crystal & symmetry & theory & result \\
\hline
Sr$_{2}$Pt$_{4}$Ga$_{3}$Ge & P$\bar{4}$m2 & r²SCAN & unscreened Drude plasma frequency ħω_p 4.44 eV; unscreened plasma energy (minimum over polarisation directions) 2.69 eV; lowest plasmon frequency 12.85 eV; localized surface plasmon resonance quality factor −ε$_{1}$/ε$_{2}$ at 633 nm 0.58; α$_{s}$ (opaque sample) 34 %; fraction of daylight transmitted by a 10-nm-thick film 32 % \\
Sc$_{2}$TiZn$_{3}$ & P4/mmm & r²SCAN & unscreened Drude plasma frequency ħω_p 3.32 eV; lowest plasmon frequency 13.78 eV; α$_{s}$ (opaque sample) 48 %; fraction of daylight transmitted by a 10-nm-thick film 27 %; mean imaginary dielectric constant ε₂ due to interband transitions at wavelengths of 800 to 2500 nm 19 \\
TiRh$_{5}$ & Cmmm & r²SCAN & unscreened Drude plasma frequency ħω_p 5.24 eV; unscreened plasma energy (minimum over polarisation directions) 4.11 eV; lowest plasmon frequency 9.64 eV; localized surface plasmon resonance quality factor −ε$_{1}$/ε$_{2}$ at 633 nm 0.39; α$_{s}$ (opaque sample) 26 %; fraction of daylight transmitted by a 10-nm-thick film 10 % \\
AuCu3-type TmPt$_{3}$ & - & r²SCAN & unscreened Drude plasma frequency ħω_p 5.08 eV; lowest plasmon frequency 13.58 eV; α$_{s}$ (opaque sample) 45 %; fraction of daylight transmitted by a 10-nm-thick film 15 %; mean imaginary dielectric constant ε₂ due to interband transitions at wavelengths of 800 to 2500 nm 17 \\
YMgAgAu & F$\bar{4}$3m & r²SCAN & unscreened Drude plasma frequency ħω_p 5.75 eV; lowest plasmon frequency 11.54 eV; localized surface plasmon resonance quality factor −ε$_{1}$/ε$_{2}$ at 633 nm 1.7; α$_{s}$ (opaque sample) 30 %; fraction of daylight transmitted by a 10-nm-thick film 59 %; mean imaginary dielectric constant ε₂ due to interband transitions at wavelengths of 800 to 2500 nm 29 \\
Sc$_{3}$Pd$_{2}$Al$_{9}$ & Immm & r²SCAN & unscreened Drude plasma frequency ħω_p 2.76 eV; unscreened plasma energy (minimum over polarisation directions) 2.59 eV; lowest plasmon frequency 15.34 eV; localized surface plasmon resonance quality factor −ε$_{1}$/ε$_{2}$ at 633 nm 0.06; α$_{s}$ (opaque sample) 41 %; fraction of daylight transmitted by a 10-nm-thick film 20 % \\
CrZn$_{7}$ & Fm$\bar{3}$m & r²SCAN & unscreened Drude plasma frequency ħω_p 4.59 eV; lowest plasmon frequency 13.17 eV; localized surface plasmon resonance quality factor −ε$_{1}$/ε$_{2}$ at 633 nm 0.64; α$_{s}$ (opaque sample) 27 %; fraction of daylight transmitted by a 10-nm-thick film 14 %; mean imaginary dielectric constant ε₂ due to interband transitions at wavelengths of 800 to 2500 nm 77 \\
ScMgPdPt & P4mm & r²SCAN & unscreened Drude plasma frequency ħω_p 6.14 eV; lowest plasmon frequency 9.53 eV; localized surface plasmon resonance quality factor −ε$_{1}$/ε$_{2}$ at 633 nm 0.55; α$_{s}$ (opaque sample) 35 %; fraction of daylight transmitted by a 10-nm-thick film 36 %; width of the energy range where the principal components of Re ε differ in sign 0.00 eV \\
Cu3Zn2Ga8 & P2/m & r²SCAN & unscreened Drude plasma frequency ħω_p 6.82 eV; unscreened plasma energy (minimum over polarisation directions) 6.25 eV; lowest plasmon frequency 14.15 eV; localized surface plasmon resonance quality factor −ε$_{1}$/ε$_{2}$ at 633 nm 0.85; α$_{s}$ (opaque sample) 20 %; fraction of daylight transmitted by a 10-nm-thick film 12 % \\
Hf2Ni2Sn & P42/mnm & r²SCAN & unscreened Drude plasma frequency ħω_p 2.41 eV; unscreened plasma energy (minimum over polarisation directions) 2.18 eV; lowest plasmon frequency 16.73 eV; α$_{s}$ (opaque sample) 43 %; fraction of daylight transmitted by a 10-nm-thick film 19 %; width of the energy range where the principal components of Re ε differ in sign 0.00 eV \\
Er2Al3Si2 & C2/m & r²SCAN & unscreened Drude plasma frequency ħω_p 4.43 eV; unscreened plasma energy (minimum over polarisation directions) 3.97 eV; lowest plasmon frequency 15.89 eV; α$_{s}$ (opaque sample) 41 %; fraction of daylight transmitted by a 10-nm-thick film 15 %; width of the energy range where the principal components of Re ε differ in sign 0.00 eV \\
SrLaRh$_{2}$In$_{4}$ & Amm2 & r²SCAN & unscreened Drude plasma frequency ħω_p 3.76 eV; unscreened plasma energy (minimum over polarisation directions) 3.54 eV; lowest plasmon frequency 12.09 eV; α$_{s}$ (opaque sample) 45 %; fraction of daylight transmitted by a 10-nm-thick film 29 %; width of the energy range where the principal components of Re ε differ in sign 0.00 eV \\
Cu$_{2}$AgSn & Fm$\bar{3}$m & r²SCAN & unscreened Drude plasma frequency ħω_p 7.49 eV; lowest plasmon frequency 12.76 eV; α$_{s}$ (opaque sample) 32 %; fraction of daylight transmitted by a 10-nm-thick film 17 %; mean imaginary dielectric constant ε₂ due to interband transitions at wavelengths of 800 to 2500 nm 15 \\
L12 CoNi$_{3}$ & Pm$\bar{3}$m & r²SCAN & unscreened Drude plasma frequency ħω_p 7.08 eV; lowest plasmon frequency 11.59 eV; localized surface plasmon resonance quality factor −ε$_{1}$/ε$_{2}$ at 633 nm 0.66; α$_{s}$ (opaque sample) 26 %; fraction of daylight transmitted by a 10-nm-thick film 19 %; mean imaginary dielectric constant ε₂ due to interband transitions at wavelengths of 800 to 2500 nm 38 \\
Ta$_{5}$Nb$_{6}$Pt & Immm & r²SCAN & unscreened Drude plasma frequency ħω_p 5.77 eV; unscreened plasma energy (minimum over polarisation directions) 5.19 eV; lowest plasmon frequency 13.99 eV; localized surface plasmon resonance quality factor −ε$_{1}$/ε$_{2}$ at 633 nm 0.32; α$_{s}$ (opaque sample) 32 %; fraction of daylight transmitted by a 10-nm-thick film 20 % \\
ZrRhIn$_{5}$ & P4/mmm & r²SCAN & unscreened Drude plasma frequency ħω_p 4.91 eV; unscreened plasma energy (minimum over polarisation directions) 3.64 eV; lowest plasmon frequency 12.75 eV; α$_{s}$ (opaque sample) 43 %; fraction of daylight transmitted by a 10-nm-thick film 20 %; width of the energy range where the principal components of Re ε differ in sign 0.00 eV \\
A15 Nb3Si & Pm-3n & r²SCAN & unscreened Drude plasma frequency ħω_p 4.00 eV; lowest plasmon frequency 19.97 eV; α$_{s}$ (opaque sample) 37 %; fraction of daylight transmitted by a 10-nm-thick film 17 %; mean imaginary dielectric constant ε₂ due to interband transitions at wavelengths of 800 to 2500 nm 51 \\
RuIrP & F$\bar{4}$3m & r²SCAN & unscreened Drude plasma frequency ħω_p 8.20 eV; lowest plasmon frequency 22.23 eV; localized surface plasmon resonance quality factor −ε$_{1}$/ε$_{2}$ at 633 nm 1.3; α$_{s}$ (opaque sample) 28 %; fraction of daylight transmitted by a 10-nm-thick film 47 %; mean imaginary dielectric constant ε₂ due to interband transitions at wavelengths of 800 to 2500 nm 23 \\
TaPd2Au2 & C2/m & r²SCAN & unscreened Drude plasma frequency ħω_p 3.70 eV; unscreened plasma energy (minimum over polarisation directions) 3.34 eV; lowest plasmon frequency 21.81 eV; α$_{s}$ (opaque sample) 45 %; fraction of daylight transmitted by a 10-nm-thick film 17 %; width of the energy range where the principal components of Re ε differ in sign 0.00 eV \\
Ca$_{4}$Cu$_{2}$Ga$_{3}$ & C2/m & r²SCAN & unscreened Drude plasma frequency ħω_p 3.49 eV; unscreened plasma energy (minimum over polarisation directions) 2.90 eV; lowest plasmon frequency 11.77 eV; localized surface plasmon resonance quality factor −ε$_{1}$/ε$_{2}$ at 633 nm 0.81; α$_{s}$ (opaque sample) 35 %; fraction of daylight transmitted by a 10-nm-thick film 38 % \\
Ca$_{4}$CuZn & P4/mmm & r²SCAN & unscreened Drude plasma frequency ħω_p 4.34 eV; unscreened plasma energy (minimum over polarisation directions) 4.24 eV; lowest plasmon frequency 9.80 eV; localized surface plasmon resonance quality factor −ε$_{1}$/ε$_{2}$ at 633 nm 1.6; α$_{s}$ (opaque sample) 30 %; fraction of daylight transmitted by a 10-nm-thick film 57 % \\
Sc$_{2}$AgZn$_{3}$ & Pmm2 & r²SCAN & unscreened Drude plasma frequency ħω_p 4.64 eV; unscreened plasma energy (minimum over polarisation directions) 3.61 eV; lowest plasmon frequency 12.37 eV; localized surface plasmon resonance quality factor −ε$_{1}$/ε$_{2}$ at 633 nm 0.74; α$_{s}$ (opaque sample) 37 %; fraction of daylight transmitted by a 10-nm-thick film 40 % \\
La$_{2}$ScPt$_{3}$Sn$_{4}$ & P$\bar{4}$m2 & r²SCAN & unscreened Drude plasma frequency ħω_p 3.38 eV; unscreened plasma energy (minimum over polarisation directions) 1.63 eV; lowest plasmon frequency 13.14 eV; α$_{s}$ (opaque sample) 48 %; fraction of daylight transmitted by a 10-nm-thick film 29 %; width of the energy range where the principal components of Re ε differ in sign 0.00 eV \\
Sc$_{6}$Ni$_{2}$Rh & Immm & r²SCAN & unscreened Drude plasma frequency ħω_p 2.00 eV; unscreened plasma energy (minimum over polarisation directions) 1.73 eV; lowest plasmon frequency 12.26 eV; localized surface plasmon resonance quality factor −ε$_{1}$/ε$_{2}$ at 633 nm 0.00; α$_{s}$ (opaque sample) 44 %; fraction of daylight transmitted by a 10-nm-thick film 23 % \\
Fe$_{4}$Rh$_{5}$Pt & P4/mmm & r²SCAN & unscreened Drude plasma frequency ħω_p 5.04 eV; unscreened plasma energy (minimum over polarisation directions) 3.83 eV; lowest plasmon frequency 19.90 eV; α$_{s}$ (opaque sample) 37 %; fraction of daylight transmitted by a 10-nm-thick film 16 %; width of the energy range where the principal components of Re ε differ in sign 0.00 eV \\
HfTa$_{2}$Mo$_{3}$ & P4/mmm & r²SCAN & unscreened Drude plasma frequency ħω_p 6.96 eV; unscreened plasma energy (minimum over polarisation directions) 5.80 eV; lowest plasmon frequency 14.60 eV; localized surface plasmon resonance quality factor −ε$_{1}$/ε$_{2}$ at 633 nm 0.27; α$_{s}$ (opaque sample) 33 %; fraction of daylight transmitted by a 10-nm-thick film 30 % \\
In$_{4}$As$_{3}$Te & I$\bar{4}$2m & r2SCAN+rVV10 & unscreened Drude plasma frequency ħω_p 3.58 eV; unscreened plasma energy (minimum over polarisation directions) 3.36 eV; lowest plasmon frequency 1.23 eV; width of the transparency window above the plasmon 0.87 eV; α$_{s}$ (opaque sample) 64 %; fraction of daylight transmitted by a 10-nm-thick film 63 % \\
Mg$_{5}$Pt$_{4}$Ag & P4/mmm & r²SCAN & unscreened Drude plasma frequency ħω_p 6.63 eV; unscreened plasma energy (minimum over polarisation directions) 6.19 eV; lowest plasmon frequency 15.27 eV; localized surface plasmon resonance quality factor −ε$_{1}$/ε$_{2}$ at 633 nm 0.85; α$_{s}$ (opaque sample) 26 %; fraction of daylight transmitted by a 10-nm-thick film 29 % \\
Zn$_{4}$Ga$_{3}$ & Immm & r²SCAN & unscreened Drude plasma frequency ħω_p 11.25 eV; unscreened plasma energy (minimum over polarisation directions) 10.92 eV; lowest plasmon frequency 13.33 eV; localized surface plasmon resonance quality factor −ε$_{1}$/ε$_{2}$ at 633 nm 1.7; α$_{s}$ (opaque sample) 10 %; fraction of daylight transmitted by a 10-nm-thick film 10 % \\
Sc$_{2}$SiS & Cmcm & r²SCAN & unscreened Drude plasma frequency ħω_p 3.04 eV; unscreened plasma energy (minimum over polarisation directions) 2.67 eV; lowest plasmon frequency 18.08 eV; α$_{s}$ (opaque sample) 53 %; fraction of daylight transmitted by a 10-nm-thick film 42 %; width of the energy range where the principal components of Re ε differ in sign 0.00 eV \\
Ta$_{3}$Nb$_{4}$Mo$_{4}$ & C2/m & r²SCAN & unscreened Drude plasma frequency ħω_p 6.13 eV; unscreened plasma energy (minimum over polarisation directions) 5.65 eV; lowest plasmon frequency 10.68 eV; localized surface plasmon resonance quality factor −ε$_{1}$/ε$_{2}$ at 633 nm 0.20; α$_{s}$ (opaque sample) 32 %; fraction of daylight transmitted by a 10-nm-thick film 17 % \\
Ag$_{5}$Au$_{2}$Bi & Immm & r²SCAN & unscreened Drude plasma frequency ħω_p 6.40 eV; unscreened plasma energy (minimum over polarisation directions) 6.25 eV; localized surface plasmon resonance quality factor −ε$_{1}$/ε$_{2}$ at 633 nm 1.1; α$_{s}$ (opaque sample) 24 %; fraction of daylight transmitted by a 10-nm-thick film 28 %; width of the energy range where the principal components of Re ε differ in sign 0.00 eV \\